We ran HSE06 on r²SCAN geometries on SiGe (F-43m) with V on 3.12% of the Si sites (7.3×10²⁰ cm⁻³) (ordered alloy, periodic array of neutral dopants, at the undoped r2SCAN lattice, no spin-orbit coupling) (remark: not checked against measurements) and found that its dopant scattering potential for holes (rms matrix element times cell volume, between states 0.57 Å⁻¹ apart and 0.34 eV from the band edge) is 78 eV Å³.
When interstitial H near the interfaces of the ZrO<sub>2</sub>/SiO<sub>2</sub> stack on Si(001) (2.1 Å into the amorphous SiO2 from interface 2, the first interface of SiO2 with ZrO2, bonded to 1 O at charge +1, bonded to 1 Zr at charge -1) is calculated with HISS (remark: one site in one model; shallow levels aren't counted), the stable charge with the Fermi level at the VBM of Si is 1 e and the stable charge with the Fermi level at the CBM of Si is -1 e.